Formula; Space group; System; Functional; Remark; Result
Ba3SrTa2S9; #164; -; r2SCAN+D3(BJ)-ATM; -; min. optical phonon freq. at Γ (imag. as negative) -83.41 1/cm
Na2HfWO6; R-3; -; DFT-HSE06; -; "mass density 6.982 g/cm^3; average nearest-neighbor distance ⟨dNN⟩ 2.024 Å; cell parameter a 5.517 Å; cell length c 13.65 Å; ⟨dNN⟩ (W site, 6-fold coordination) 1.908 Å"
copper(I) tetracyanoborate; #215; -4.5% uniaxial deformation along [001]; optB88-vdW; -; calculated band gap 3.26 eV
CsLiZnO2; P3m1; -; DFT-HSE06; -; calculated band gap 3.46 eV
titanium orthosilicate; #82; +2% (001) biaxial strain; DFT-HSE06; -; calculated minimum vertical band gap 5.929 eV
Mg2PbS3; #164; -; DFT-r2SCAN; -; conduction-band effective mass 0.42 mₑ
Ta3V2; I4/mmm; -; DFT-HSE06; -; DOS near EF (about ±0.2 eV) 1.258 states/eV per atom
Na2PbGeS4; I-42m; -; DFT-r2SCAN; doubtful; conduction-band effective mass 0.75 mₑ
Cu2TlAlSe3S; #1; -; SevenNet-l3i5 (machine-learned potential); -; incompressibility 60 GPa
In2Ga2AlAs5; I-4m2; -; DFT-r2SCAN; without LO-TO splitting; highest Γ-point phonon frequency 366 1/cm
rutile germania; -; shear strain of +5.4% between the [001] and [100] directions; DFT-PBEsol; -; "strain energy 12.12 meV per atom; shear stress component 7.593 GPa"
1T-hafnium diselenide; #164; at p = 3 GPa; rev-vdW-DF2; -; min. optical phonon freq. at Γ (imag. as negative) 105.6 1/cm